- ZrTi₂Ag in P4/mmm: PET-OMAD-S (machine-learned potential) bulk modulus 99 GPa
- GaSbNP in P3m1: DFT-PBEsol bulk modulus 65 GPa
- Fe₃PdO in Pm-3m: DFT-PBEsol bulk modulus 205 GPa
- Ti3MgC in Pm-3m: PET-OMAD-S (machine-learned potential) bulk modulus 138 GPa
- BaSbAsO6 in P312: DFT (LDA) bulk modulus 112 GPa
- InHgBi₂Sb₂ in Pm: DFT-PBEsol bulk modulus 42 GPa
- Ti₂Bi₅S₁₂ in C2/m: MACE-MPA-0 (machine-learned potential) bulk modulus 47 GPa
- AuPd2Al4 in Cmmm: DFT-PBEsol bulk modulus 141 GPa
- Mg2SCl2 in P-3m1: rev-vdW-DF2 bulk modulus 33 GPa
- Ir2ZnGe in Fm-3m: rev-vdW-DF2 bulk modulus 225 GPa
- MgY₂ScN in P4/mmm: PET-OMAD-S (machine-learned potential) bulk modulus 81 GPa
- Mn5Ge in P-3m1: DFT-HSE06 bulk modulus 59 GPa
- BaCa2As2 in P-3m1: PET-OMAD-S (machine-learned potential) bulk modulus 36 GPa
- ordered In₂S₂Te₀.₅Se₀.₅ in C2/m: PET-MAD-S 1.6 (machine-learned potential) bulk modulus 48 GPa
- SnSc₄S₇ in P-3m1: rVV10 bulk modulus 42 GPa
- Li₂TlAsCl₆ in R-3: DFT-PBEsol bulk modulus 19 GPa
- ScPdAg in Cmcm: PET-MAD-S 1.6 (machine-learned potential) bulk modulus 97 GPa
- HfAg₂Au in I4/mmm: MACE-MPA-0 (machine-learned potential) bulk modulus 124 GPa
- Cd2GeSiN4 in I-4: PET-OMat-S (machine-learned potential) bulk modulus 154 GPa
- Ga₇P₅As₂ in R3m: DFT-PBEsol bulk modulus 80 GPa
- ZrNb in Pm-3m: DFT-PBEsol bulk modulus 129 GPa
- Ca₂PtNi₃ in R-3m: PET-OMat-S (machine-learned potential) bulk modulus 102 GPa
- Ti2NbGe6 in C222: PET-MAD-S 1.6 (machine-learned potential) bulk modulus 117 GPa
- MgIn₂Se₃S in P1: DFT-PBEsol bulk modulus 29 GPa
- Ti₂N in P6₃/mmc: SevenNet-0 (machine-learned potential) bulk modulus 152 GPa
- ordered Ga₀.₅Al₀.₅Sb in R3m: DFT-r2SCAN bulk modulus 54 GPa
- Ca₂MgBiAs in Cmc2₁: PET-OMAD-S (machine-learned potential) bulk modulus 39 GPa
- ordered GeSe₀.₂₅Te₀.₇₅ in Cmmm: DFT-PBEsol bulk modulus 58 GPa
- PbZnS₂ in Pmn2₁: SevenNet-l3i5 (machine-learned potential) bulk modulus 27 GPa
- ordered CdBr₀.₂₅Cl₁.₇₅ in Pm: rVV10 bulk modulus 24 GPa
- ordered ScSi₀.₂₅Ge₀.₇₅ in Cm: DFT-PBEsol bulk modulus 101 GPa
- YWB₄ in P6/mmm: DFT-PBEsol bulk modulus 247 GPa